Si0.5Ge0.5(100) with Si–OH and Ge–H on every dimer, alternating between the two sides of the row, etch step (*Ge)2(*GeH)Si(OH) + H2O(g) → (*Ge)2Si(OH)2 + *GeH2 (H2O breaking the Si-Ge dimer bond), central Si with r(Si–O) = 1.66 Å and r(Si–Ge) = 2.39, 2.39, 2.46 Å before reaction, scissile bond 2.46 Å, A_cell = 1.22 nm² by transition-state theory on r2SCAN+rVV10 (remark: this method missed its lab check on barriers; one random arrangement of the alloy) → base-10 logarithm of the reaction rate in s⁻¹ per unoccupied site, starting from the gaseous reactant at 1 Torr and 25 °C -10.0, base-10 logarithm of the reaction rate in s⁻¹ per unoccupied site, starting from the gaseous reactant at 1 Torr and 250 °C -4.8, base-10 logarithm of the reaction rate in s⁻¹ per unoccupied site, starting from the gaseous reactant at 1 Torr and 600 °C -1.9, decadic logarithm of the barrier-crossing rate constant in s⁻¹ from the adsorbed state at 25 °C -8.5, decadic logarithm of the barrier-crossing rate constant in s⁻¹ from the adsorbed state at 250 °C 0.5, decadic logarithm of the barrier-crossing rate constant in s⁻¹ from the adsorbed state at 600 °C 5.3